Computed values

- a single Mo adatom on Cu(111) with a quarter monolayer of I: RPBE (remark: not checked against measurements; the adatom is metastable, as it's lower once it enters or rearranges the surface; it may sink or react before it hops; the added element's arrangement is assumed) lowest hopping diffusion barrier 0.332 eV